Computed values

ScBe2C2 (P-3m1, No. 164) / r2SCAN meta-GGA / calculated density: 3.17 g/cm3 / decomposition energy (negative if stable): 111 meV atom⁻¹ / energy of cohesion: 5.71 eV per atom / total DOS at the Fermi energy: 0.35 per eV per atom
RhSbSe (P213, No. 198) / r²SCAN+rVV10 / calculated density: 8.46 g/cm3 / decomposition energy (negative if stable): -133 meV atom⁻¹ / energy of cohesion: 4.42 eV per atom; vs expt.: density 8.56 g/cm³ (pyrite type, 298 K, ordered, X-ray density)
Tl2ZnAlTe5 (Imm2) / r²SCAN+rVV10 / calculated density: 6.55 g/cm3 / energy of cohesion: 2.87 eV per atom / total DOS at the Fermi energy: 0.107 per eV per atom
tetragonal SmOF (P4/nmm, No. 129) / r2SCAN meta-GGA / calculated density: 7.12 g/cm3; vs expt.: SmOF (phase not stated): density 7.17 g/cm³
Li2MgSnTe4 (I-42m, No. 121) / r²SCAN+rVV10 / calculated density: 4.30 g/cm3 / energy of cohesion: 3.06 eV per atom
YAsS (C2/m, No. 12) / r2SCAN meta-GGA / calculated density: 5.21 g/cm3 / energy of cohesion: 5.11 eV per atom / total DOS at the Fermi energy: 0.005 per eV per atom
LiCu3Te2 (R-3m, No. 166) / r2SCAN meta-GGA / calculated density: 6.73 g/cm3 / decomposition energy (negative if stable): 63 meV atom⁻¹ / energy of cohesion: 3.26 eV per atom
CuSc(CN2)2 (R-3m) / r²SCAN+D4 / calculated density: 3.05 g/cm3 / decomposition energy (negative if stable): 144 meV atom⁻¹
LiLuTe6 (Pm-3m, No. 221) / r²SCAN+rVV10 / calculated density: 6.55 g/cm3 / decomposition energy (negative if stable): 214 meV atom⁻¹ / energy of cohesion: 3.17 eV per atom / total DOS at the Fermi energy: 0.33 per eV per atom
YGe (Pnma, No. 62) / r2SCAN meta-GGA / calculated density: 5.90 g/cm3 / total DOS at the Fermi energy: 0.41 per eV per atom
LuCu3(BO3)2 (R-3, No. 148) / r2SCAN meta-GGA / calculated density: 6.07 g/cm3 / decomposition energy (negative if stable): 160 meV atom⁻¹ / energy of cohesion: 5.76 eV per atom
BaHoMn2O6 (P4/mmm, No. 123) / r2SCAN meta-GGA / calculated density: 7.40 g/cm3 / total DOS at the Fermi energy: 0.10 per eV per atom